Computed values

We ran LAK on r2SCAN geometries on a Zn atom (neighbours O at 1.99, 2.00 and 2.17 Å; H at 1.73 Å; nearest metal Zn at 2.72 Å; 1.73 Å from the defect) at an O vacancy holding one H (charge -1; as H on metal; the missing O was bonded to 2 In and 2 Zn; nearest metals Zn at 1.8 Å, In at 2.1 Å, Zn at 2.1 Å, In at 2.4 Å and Ga at 3.3 Å) in a-InGaZnO4 (cooling rate 270 K/ps) (remark: such values missed their lab check; a learned potential made the glass; it may ionize in a larger cell; metals trap two of the electrons, and in HSE06 such forms are almost never as stable as charge +1) and found that its C_Q (e²qQ/h) of ⁶⁷Zn is 18.2 MHz and its quadrupolar asymmetry parameter ηQ is 0.64.